Computed values

crystal; case; method; remark; result
aqueous Ta-O scission with HF2⁻ as the etching species (TaO(OH)2-OTaO(OH)2 cluster for Ta2O5); with 4 extra explicit water molecules and 1 M etchant, route where the new group first attaches to the metal; LC-ωPBE-D3(BJ)/SMD//B3LYP-D4; "this method missed its lab check; the change with temperature is unreliable; the metal has fewer neighbors than in many solids, so may react far more easily than its film; the metal may hold too few waters; ωB97M-V's barriers on metals are below measured ones; forms with a further bridge, which can be much lower, were left out"; log10 of the reaction rate per bond in 1/s from the Eyring equation at 80 °C with 1 M etchant 4.2
H3PO4-mediated Al–N bond scission in the AlN model cluster AlCl2(H2O)-NH2 in water; with 3 extra explicit water molecules and 1 M etchant, route where the new group first attaches to the metal; ωB97M-V/C-PCM//B3LYP-D4; "this method missed its lab check; the change with temperature is unreliable; the metal has fewer neighbors than in many solids, so may react far more easily than its film; the metal may hold too few waters; ωB97M-V's barriers on metals are below measured ones"; "log10 of the reaction rate per bond in 1/s from the Eyring equation at 80 °C with 1 M etchant 3.1; log10 of the reaction rate per bond in 1/s from the Eyring equation at 160 °C with 1 M etchant 5.0"
aqueous Si-O scission with F⁻ as the etching species (Si(OH)2F-OSiH3 cluster for SiO2); associative pathway, 4 additional explicit waters, etchant concentration 1 mol/L; r²SCAN-D4/SMD//B3LYP-D4; "this method missed its lab check; the change with temperature is unreliable"; log10 of the reaction rate per bond in 1/s from the Eyring equation at 80 °C with 1 M etchant 4.5
aqueous cleavage of the Si-N bond of SiCl(OH)2-NHSiH3 (a cluster model of nitride with leftover Cl) by water (helped by NH3); associative pathway, 3 additional explicit waters, etchant concentration 1 mol/L; PBE0-D3(BJ)/SMD//B3LYP-D4; "this method missed its lab check; the change with temperature is unreliable; ωB97M-V's Si-N barriers are far below those from measured etch rates"; log10 of the reaction rate per bond in 1/s from the Eyring equation at 80 °C with 1 M etchant 2.4
aqueous Mo-O scission with F⁻ as the etching species (MoO2(OH)-OMoO2OH cluster for MoO3); no extra explicit H2O, [etchant] = 1 M, pathway where the new group coordinates to the metal first; LC-ωPBE-D3(BJ)/SMD//B3LYP-D4; "this method missed its lab check; the change with temperature is unreliable; the vibrations don't confirm a saddle; the metal has fewer neighbors than in many solids, so may react far more easily than its film; the metal may hold too few waters; with so few waters the barrier may be far off; ωB97M-V's barriers on metals are below measured ones; forms with a further bridge, which can be much lower, were left out"; log10 of the reaction rate per bond in 1/s from the Eyring equation at 80 °C with 1 M etchant 9.6
In-As hydrolysis step in acidic wet etching of InAs (modeled by the In(OH)2(H2O)-AsH2 cluster) with aqueous H3O⁺; explicit solvation by 3 extra waters, 1 molar etchant, hydrolytic mechanism; r²SCAN-D4/SMD//B3LYP-D4; "this method missed its lab check; the metal has fewer neighbors than in many solids, so may react far more easily than its film; the metal may hold too few waters; ωB97M-V's barriers on metals are below measured ones"; log10 of the reaction rate per bond in 1/s from the Eyring equation at 25 °C with 1 M etchant -2.5
aluminum silicate model compound SiF3-OAl(OH)2(H2O) undergoing neutral Si–O hydrolysis in aqueous medium; model with 3 extra explicit waters, reacting associatively in pure water; PBE0-D3(BJ)/SMD//B3LYP-D4; "this method missed its lab check; the change with temperature is unreliable; the metal has fewer neighbors than in many solids, so may react far more easily than its film; the metal may hold too few waters; forms with a further bridge, which can be much lower, were left out"; "per-bond log10 TST rate (rate in s⁻¹) in water alone at T = 80 °C 6.1; per-bond log10 TST rate (rate in s⁻¹) in water alone at T = 160 °C 7.4"
aqueous Ge-O scission with HF2⁻ as the etching species (GeF3-OGe(OH)3 cluster for GeO2); associative pathway, 3 additional explicit waters, etchant concentration 1 mol/L; r²SCAN-D4/SMD//B3LYP-D4; "this method missed its lab check; the change with temperature is unreliable"; log10 of the reaction rate per bond in 1/s from the Eyring equation at 80 °C with 1 M etchant 5.2
HF-mediated Nb–O bond scission in the Nb2O5 model cluster NbO(OH)2-ONbO(OH)2 in water; with 3 extra explicit water molecules and 1 M etchant, route where the new group first attaches to the metal; ωB97M-V/C-PCM//B3LYP-D4; "this method missed its lab check; the change with temperature is unreliable; the metal has fewer neighbors than in many solids, so may react far more easily than its film; the metal may hold too few waters; ωB97M-V's barriers on metals are below measured ones; forms with a further bridge, which can be much lower, were left out"; log10 of the reaction rate per bond in 1/s from the Eyring equation at 80 °C with 1 M etchant 6.5
Ge-Ge bond cleavage in Ge(GeH3)(OH)F-GeH3 (a cluster model of germanium) by HF2⁻ in aqueous solution; associative pathway, 3 additional explicit waters, etchant concentration 1 mol/L; LC-ωPBE-D3(BJ)/SMD//B3LYP-D4; "this method missed its lab check; the change with temperature is unreliable; ωB97M-V's barriers for Ge and SiGe are far above those from measured etch rates"; log10 of the reaction rate per bond in 1/s from the Eyring equation at 80 °C with 1 M etchant -10.3
Si–O bond cleavage in the gallium silicate cluster model SiF3–OGa(OH)2(H2O) by F⁻ in aqueous solution; associative pathway, 3 additional explicit waters, etchant concentration 1 mol/L; LC-ωPBE-D3(BJ)/SMD//B3LYP-D4; "this method missed its lab check; the change with temperature is unreliable; the metal has fewer neighbors than in many solids, so may react far more easily than its film; the metal may hold too few waters; forms with a further bridge, which can be much lower, were left out"; log10 of the reaction rate per bond in 1/s from the Eyring equation at 80 °C with 1 M etchant 8.1
Si(CH3)(OH)2–OSiH3 + OH⁻(aq) (Si–O cleavage, low-k SiCOH cluster model); associative pathway, 2 additional explicit waters, etchant concentration 1 mol/L; PBE0-D3(BJ)/SMD//B3LYP-D4; "this method missed its lab check; the change with temperature is unreliable"; log10 of the reaction rate per bond in 1/s from the Eyring equation at 80 °C with 1 M etchant 3.8
aqueous Ge-O scission with HF2⁻ as the etching species (Ge(OH)3-OGe(OH)3 cluster for GeO2); no added explicit waters, c(etchant) = 1 mol dm⁻³, via an associative pathway; LC-ωPBE-D3(BJ)/SMD//B3LYP-D4; "this method missed its lab check; the change with temperature is unreliable; the vibrations don't confirm a saddle; with so few waters the barrier may be far off"; log10 of the reaction rate per bond in 1/s from the Eyring equation at 80 °C with 1 M etchant 7.9
HF-induced Sn–N bond rupture in the oxidized tin nitride surface model SnF3-NHSn(OH)3 under aqueous conditions; with 3 extra explicit water molecules and 1 M etchant, route where the new group first attaches to the metal; PBE0-D3(BJ)/SMD//B3LYP-D4; "this method missed its lab check; the change with temperature is unreliable; rough, as its top isn't a saddle; the metal has fewer neighbors than in many solids, so may react far more easily than its film; the metal may hold too few waters; ωB97M-V's barriers on metals are below measured ones; forms with a further bridge, which can be much lower, were left out"; log10 of the reaction rate per bond in 1/s from the Eyring equation at 80 °C with 1 M etchant -1.3
aqueous-phase Hf–O bond breaking by the HF2⁻ anion in hafnium silicate modeled by the HfF3-OSi(OH)3 cluster; with 3 extra explicit water molecules and 1 M etchant, route where the new group first attaches to the metal; ωB97M-V/SMD//B3LYP-D4; "this method missed its lab check; the metal has fewer neighbors than in many solids, so may react far more easily than its film; the metal may hold too few waters; ωB97M-V's barriers on metals are below measured ones; forms with a further bridge, which can be much lower, were left out"; log10 of the reaction rate per bond in 1/s from the Eyring equation at 25 °C with 1 M etchant 6.2
HCl-mediated In–N bond scission in the InN model cluster InCl2(H2O)-NHIn(OH)2(H2O) in water; extra explicit H2O: 3, etchant: 1 mol/L, preassociated, pathway: metal binds incoming ligand first; r²SCAN-D4/SMD//B3LYP-D4; "this method missed its lab check; the change with temperature is unreliable; the metal has fewer neighbors than in many solids, so may react far more easily than its film; the metal may hold too few waters; ωB97M-V's barriers on metals are below measured ones; forms with a further bridge, which can be much lower, were left out"; log10 of the pseudo-first-order Eyring rate constant per bond in s⁻¹ at 80 °C and 1 mol/L preassociated etchant 3.9